{"compound": "Si2Cl6* dissociation to SiCl2SiCl3* and Cl* on the Co/Si-terminated CoSi(100) surface at a preadsorbed CH2CHCH2 coverage of 2.6 nm⁻²", "system": "1.17 nm² of surface per periodic cell", "method": "RPBE//rev-vdW-DF2", "remark": "it may split as it lands; the reactant is unbound in this method, so this means little", "activation barrier from the adsorbed reactant [eV]": 0.15}
{"compound": "α-cristobalite SiO2(101) surface with 4.9 single silanol groups per nm²", "system": "band of the bend of OH bonded to Si (the 2nd highest in wavenumber of 4 such; one mode per cell) at the reacting site after the step O-H* + Si(nPr)(OMe)3 → O-Si(nPr)(OMe)2* + MeOH, cell covering 1.6 square nanometres", "method": "rev-vdW-DF2", "remark": "such values missed their lab check in r2SCAN+rVV10; the product may have lower forms", "harmonic wavenumber [cm-1]": 1002}
{"compound": "(Mg, Hf)-codoped wurtzite AlN (12.5% and 12.5% of cation sites, respectively) with consecutive basal planes filled in turn by the dopants", "system": "zero stress, Al36Mg6Hf6N48 supercell, homogeneous polarization switching via the layered hexagonal phase", "method": "DFT (LDA)", "remark": "not checked against measurements", "switching barrier [meV per formula unit]": 139.9, "energy of the reversed state relative to the start, with the dopants left in place [meV per formula unit]": -0.1, "spontaneous polarization (half the charge switched along c) [μC/cm²]": 128.5}
{"compound": "diffusion of Co along the coincidence interface between Rh(111) and Ti-terminated TiN(111)", "system": "16:13 supercell match, relative rotation 13.9°, with the strain (-0.4% and -0.4%) applied to TiN", "method": "DFT-PBEsol", "remark": "the same calculation in r2SCAN missed its lab check; an idealized interface", "activation energy including any defect formation (along [-101]) [eV]": 3.52, "activation energy including any defect formation (along [1-21]) [eV]": 3.52, "activation energy in the easiest direction minus the bulk's [eV]": -0.27, "activation energy in the easiest direction minus the bulk's, plus the segregation energy [eV]": -0.34}
{"compound": "amorphous In-Ga-Zn-O (In:Ga:Zn = 2:3:1)", "system": "O atom (bonded to 1 In, 1 Ga and 1 Zn; 3.41 Å from the defect) at an O vacancy holding two H (charge +2; as one H on metal and a hydroxyl; the missing O was bonded to 1 In and 2 Ga; nearest metals Ga at 1.9 Å, In at 2.1 Å, Ga at 2.5 Å, In at 3.1 Å and Ga at 3.5 Å)", "method": "HSE06 on r2SCAN geometries", "remark": "such values missed their lab check; a learned potential made the glass", "quadrupole coupling C_Q of ¹⁷O [MHz]": -5.86}
{"compound": "lone Ag adatom at a square-microfaceted A step on Ir(111)", "method": "DFT-PBEsol", "remark": "the same calculation in r2SCAN+rVV10 missed its lab check on metal adatoms", "adsorption energy at the step's foot, from the free atom (negative if bound) [eV]": -3.643}
{"compound": "B in place of Ga paired with Sc in place of Ga at the 180° domain wall on (21-30) in wurtzite GaN", "system": "an IDB* with a kink every 2½ cells, whose step moves those kinks, charge 0, defect at (0.333, 0.667, 0) and (-0.667, -0.333, 0) of the non-polar parent's cell, one defect per 87 Å² of wall", "method": "LDA on r2SCAN+rVV10 geometries", "remark": "not checked against measurements", "highest overall climb for the wall to pass the defect (easier direction) [eV]": 1.484, "highest overall climb for the wall to pass the defect (harder direction) [eV]": 1.484, "barrier for the same area of wall without the defect [eV]": 1.146}
{"compound": "w-aluminum nitride", "system": "Ge–Si complex (Ge_Al–Si_Al), charge +1, spin 1/2, about Cs symmetry, nucleus: Si with 4 N at 1.72 to 1.80 Å, part of the defect, 3.22 Å from the atom with the most spin", "method": "DD-PBE0 on HSE06 geometries", "remark": "this charge is never the stable one; the isotropic part lacks core polarization", "isotropic ²⁹Si hyperfine coupling a [MHz]": -0.94, "axial ²⁹Si hyperfine coupling b (A∥ = a + 2b) [MHz]": -3.23}
{"compound": "reaction of S(O)2(OH)(OOH) with GeH2(OH)(GeH3) in water to give H2SO4 and GeH2(OH)(OGeH3)", "system": "undissociated solutes at 1 mol L⁻¹ in pure water, no explicit solvent molecules", "method": "ωB97M-V/C-PCM//B3LYP-D4", "remark": "checked against only a few measurements", "Gibbs energy of reaction at 25 °C [kJ/mol]": -388.8}
{"compound": "monoclinic zirconia", "system": "Hf–Ta complex (Hf_Zr–Ta_Zr), charge +1, atom: O with 1 Ta at 2.07 Å, 2 Zr at 2.18 to 2.32 Å and 1 Hf at 2.29 Å, 2.1 Å from the defect", "method": "HSE06 ΔSCF on r2SCAN geometries", "remark": "such values missed their lab check", "core-level O 1s binding-energy shift (relative to the same site in the perfect crystal) [eV]": 0.44, "core-level O 1s binding-energy shift (relative to the mean over O's sites in the perfect crystal) [eV]": 0.69}
{"compound": "Ni2Al3 intermetallic", "space_group": "P-3m1", "system": "Na dopant on a Ni site (Na_Ni)", "method": "optB86b-vdW on r2SCAN geometries", "remark": "not checked against measurements", "solution energy (against bulk Na and bulk Ni) [eV]": 3.98}
{"compound": "aluminum arsenide (AlAs)", "space_group": "F-43m", "system": "As PKA, primary knock-on atom with 4 bonds to Al, directed along [0.17 -1 0.01], 48° from head-on with a bonded neighbor, aimed 1.6 Å wide of the Al atom 4.4 Å ahead, 144-atom system at 0 K", "method": "r2SCAN molecular dynamics", "farthest excursion of the struck atom (after a recoil of 17.2 eV) [Å]": 6.01}
{"compound": "wurtzite ZnO", "space_group": "P63mc", "system": "P on O's site, net spin 0 μB at charge +7 and 1 μB at charge +6", "method": "DFT-HSE06", "remark": "it has rearranged away from the named sites; the same atoms are lower as another defect; an unsure charge correction; one vibration describes it poorly; from an extrapolated curve; such values missed their lab check", "Huang Rhys factor (charge +6, from the geometry of charge +7)": 48}
{"compound": "diamond-cubic Ge", "space_group": "Fd-3m", "system": "As on Ge's site next to Bi on Ge's site, net spin 0 μB at charge +2 and 1 μB at charge +1", "method": "DD-r2SCAN", "remark": "one charge is never the lowest (negative U); the pair isn't bound at some charges; such barriers missed their lab check, and real ones can be far lower", "classical capture barrier from the configuration-coordinate curves (hole capture at charge +1) [eV]": 0.04}
{"compound": "InGaZnO4 in the amorphous phase", "system": "Zn atom (bonded to 4 O; 3.67 Å from the defect) at an O vacancy holding one H (charge -1; as H on metal; the missing O was bonded to 2 Ga and 1 Zn; nearest metals Ga at 1.5 Å, Ga at 1.5 Å, Zn at 2.0 Å, Zn at 3.8 Å and In at 3.8 Å)", "method": "LAK on r2SCAN geometries", "remark": "such values missed their lab check; a learned potential made the glass; metals trap two of the electrons, and in HSE06 such forms are almost never as stable as charge +1", "quadrupole coupling C_Q of ⁶⁷Zn [MHz]": 30.7}
{"compound": "the aqueous cleavage of the Sn-O bond of Sn(OH)3-OSn(OH)2CH3 (a cluster model of a tin-oxo resist) by HF", "system": "3 further explicit waters, etchant at 1 mol/L, an alternative to the lowest path found, a path on which the metal first binds the new group", "method": "ωB97M-V/C-PCM//B3LYP-D4", "remark": "this method missed its lab check; the metal has fewer neighbors than in many solids, so may react far more easily than its film; the metal may hold too few waters; ωB97M-V's barriers on metals are below measured ones; forms with a further bridge, which can be much lower, were left out", "Gibbs energy barrier at 25 °C (largest rise from the reactants or any minimum reached first) [kJ/mol]": 37.0}
{"compound": "stepped Ag(100) surface with a single In adatom at a close-packed step", "method": "transition-state theory on RPBE with r2SCAN+rVV10's prefactor", "remark": "the same calculation in r2SCAN+rVV10 missed its lab check on barriers; the prefactor is assumed, and may be tenfold off", "rate per path of descending the step by exchange (25 °C) [s⁻¹]": 2.7e+07, "rate per path of descending the step by exchange (100 °C) [s⁻¹]": 2.6e+08, "rate per path of descending the step by exchange (250 °C) [s⁻¹]": 3.5e+09, "rate per path of descending the step by exchange (400 °C) [s⁻¹]": 1.5e+10}
{"compound": "ordered Hf0.5Zr0.5O2", "space_group": "Pc", "system": "Al–W complex (Al_Zr–W_Hf), polar orthorhombic phase, Hf and Zr in alternate (001) planes, charge -1, spin 1, about C1 symmetry, nucleus: O with 1 W at 2.10 Å, 2 Zr at 2.15 to 2.27 Å and 1 Hf at 2.25 Å, 2.1 Å from the atom with the most spin", "method": "PBEsol on HSE06 geometries", "isotropic ¹⁷O hyperfine coupling a [MHz]": 1.63, "axial ¹⁷O hyperfine coupling b (A∥ = a + 2b) [MHz]": 1.81, "net spin on the atom (in its Voronoi cell) [electrons]": 0.066}
{"compound": "4H-silicon carbide", "system": "F–Si complex (F_C–Si_C), 4H polytype, charge 0, C1 symmetry, atom: the defect's F, with 1 Si as neighbours", "method": "DFT-r2SCAN", "single-atom (Einstein) wavenumber (stiffest axis, with all other atoms held) [cm-1]": 606, "single-atom (Einstein) wavenumber (middle axis, with all other atoms held) [cm-1]": 262, "single-atom (Einstein) wavenumber (softest axis, with all other atoms held) [cm-1]": 205}
{"compound": "rocksalt MgO with 1 Nb_Mg and 3 Li_Mg per 16 f.u.", "system": "lowest arrangement found, stress-free, space group Fmm2, pseudocubic axes a ≤ b ≤ c", "method": "r2SCAN+rVV10", "remark": "not checked against measurements", "lattice constant a [Å]": 4.177, "lattice constant b [Å]": 4.215, "lattice constant c [Å]": 4.215, "volume per formula unit [Å³]": 18.55, "largest deviation of a cell angle from 90° [degrees]": 0.1}
{"compound": "the gas-phase reaction AlMe2(OAc) → AlMe2 + OAc", "method": "CCSD(T)//PBE0-D3(BJ)", "remark": "not checked against measurements; the program warned about an electronic state", "bond dissociation enthalpy at 298 K [kJ/mol]": 592.2}
{"compound": "O-vacancy defect in a-In-Ga-Zn-O of metal composition In:Ga:Zn = 2:1:3 (atomic)", "system": "4-site average, local environment of the O site: 1 In, 1 Ga, 2 Zn", "method": "DFT-HSE06", "remark": "a learned potential made the glass; not checked against measurements", "lowest single-hop barrier (charge +2, the vacancy moves) [eV]": 0.66}
{"compound": "amorphous indium gallium oxide with an atomic In:Ga ratio of 2:1", "system": "O atom (bonded to 3 In and 1 Ga; 2.99 Å from the defect) at an O vacancy (charge 0; the missing O was bonded to 4 In; nearest metals In at 1.7 Å, In at 1.9 Å, In at 2.3 Å, In at 2.4 Å and Ga at 3.5 Å)", "method": "DFT-r2SCAN", "remark": "such values missed their lab check; a learned potential made the glass; it may ionize in a larger cell", "quadrupole coupling C_Q of ¹⁷O [MHz]": 3.63, "field-gradient asymmetry η": 0.60}
{"compound": "amorphous SiO2 containing one OH for every six silicon atoms (simulated as Si36O75H6)", "system": "reaction Si-O + H2S → Si-SH + H-O of one molecule with one Si-O bond, at a typical Si–O–Si linkage of 150°, breaking bond 1.61 Å, target Si bonded to 4 O, leaving O to 2 Si", "method": "r2SCAN+rVV10", "remark": "barely checked against measurements; the glass is a bond-switching model; probably about 0.2 eV too low, to judge by coupled cluster on molecules", "transition-state energy (relative to the free gas and the empty glass) [eV]": 2.18, "activation barrier (from the molecule's lowest state beside the bond) [eV]": 2.64}